We ran PBEsol on HSE06 geometries on the La<sub>Al</sub>-Mg<sub>Al</sub> associate in α-aluminum(III) oxide (charge 0, spin 1/2, about C1 symmetry, nucleus: Al with 6 O at 1.79 to 2.00 Å, 1.97 Å from the atom with the most spin) and found that its ²⁷Al quadrupolar coupling constant is 4.37 MHz and its local spin population from Voronoi analysis is -0.005 electrons.